First-principles data

DFT-r2SCAN gives rhombohedral Cr3Mo3Si2 in R32 (+3% uniaxial strain along [0001], other dimensions held) a density of states within about 0.2 eV of the Fermi level of 0.609 states/eV per atom, an energy relative to the unstrained cell of 15.26 meV/atom and a uniaxial stress, positive in tension of 12.12 GPa. DFT (LDA) gives tetragonal CoFe3MnNi in P4mm (on the lattice of Fe3CoPtNi) a mean distance to the nearest neighbour of 2.449 Å and a mean distance from the Mn site to its 14 nearest neighbours of 2.621 Å. revPBE gives BaPbZr2O6 in P4/mmm (-4.5% uniaxial strain along [110], other dimensions held) a hole mass (harmonic mean over directions) of 1.545 m_e, an energy relative to the unstrained cell of 26.25 meV/atom and a uniaxial stress, positive in tension of -12.90 GPa. DFT-PBE predicts that cubic NaO3Ta (-3% uniaxial strain along [001]) has an energy relative to the unstrained cell of 17.06 meV/atom and a uniaxial stress, positive in tension of -14.94 GPa. PW91 gives cubic Fe4N in Pm-3m (spins ferromagnetic) (remark: doubtful) an energy of formation of -0.06 eV per atom. In experiments on Fe4N (Pm-3m), the formation enthalpy is -2.55 kcal/mol, or -0.0221 eV/atom (298 K). DFT-r2SCAN predicts that orthorhombic CuSSeTl in Pmm2 has an energy of formation of -0.30 eV per atom. GFN1-xTB (tight binding) predicts that δ′-Ti2N in I41/amd (+3% biaxial strain in the (001) plane, other dimensions held) has an energy relative to the unstrained cell of 28.47 meV/atom and a mean in-plane stress, positive in tension of 11.25 GPa. DFT (LDA) gives zincblende AlN an energy relative to the wurtzite structure of 21.78 meV/atom.